[r2SCAN] BAs (F-43m) at 6.25% Be occupancy of the B site (2.3×10²¹ Be atoms per cm³), periodic array of neutral dopants, at the undoped r2SCAN lattice, no spin-orbit coupling (remark: the same calculation in HSE06 missed its lab check): hole conductivity effective mass = 0.387 m₀, ωp (unscreened) = 2.85 eV
[HSE06 on r²SCAN geometries] P-4m2 phase of Si3Ge with zinc substituted for 6.25% of its germanium atoms (7.5×10²⁰ dopants per cm³), ordered alloy, periodic array of neutral dopants, at the undoped r2SCAN lattice, no spin-orbit coupling (remark: this method missed its lab check; the band is ill-defined at some k-points): hole conductivity effective mass = 0.396 m₀, ωp (unscreened) = 2.29 eV
[LAK on r²SCAN geometries] F-43m BAs host with magnesium incorporated at 1.56% of the boron lattice positions (5.7×10²⁰ cm⁻³), periodic array of neutral dopants, at the undoped r2SCAN lattice, no spin-orbit coupling (remark: the same calculation in HSE06 missed its lab check; the mass is rough, as the band is strongly mixed): hole conductivity effective mass = 0.440 m₀, ωp (unscreened) = 1.34 eV
[HSE06 on r²SCAN geometries] BP (F-43m) with Si on 1.56% of the P sites (6.7×10²⁰ cm⁻³), periodic array of neutral dopants, at the undoped r2SCAN lattice, no spin-orbit coupling (remark: this method missed its lab check): hole conductivity effective mass = 0.413 m₀, ωp (unscreened) = 1.49 eV
[TASK on r²SCAN geometries] InAlP2:Zn (P-4m2, 12.5% of Al sites, [Zn] = 1.4×10²¹ cm⁻³), ordered alloy, periodic array of neutral dopants, at the undoped r2SCAN lattice, no spin-orbit coupling (remark: the same calculation in HSE06 missed its lab check): hole conductivity effective mass = 0.658 m₀, ωp (unscreened) = 1.69 eV
[r²SCAN on r²SCAN+rVV10 geometries] 2H-MoTe2:V (P63/mmc, [V] = 2.6×10²⁰ cm⁻³, 2% of Mo sites), bulk layered crystal, periodic array of neutral dopants, at the undoped r2SCAN+rVV10 lattice, no spin-orbit coupling (remark: the same calculation in HSE06 missed its lab check; the mass is rough, as the band is strongly mixed; the sampled k-points may miss some valleys): hole conductivity effective mass = 1.46 m₀, ωp (unscreened) = 0.495 eV